Simulation summary

- Ti2O [Cmcm]: MACE-MPA-0 (machine-learned potential) E_form -1.83 eV per atom
- monoclinic Be2ZnSe3 [Cc, no. 9], +2.4% biaxial strain in the (001) plane: r2SCAN lowest zone-center optical phonon frequency (negative if imaginary) 78.20 cm⁻¹, ε∞ (isotropic average) 5.846, long-wavelength index of refraction (isotropic average) 2.418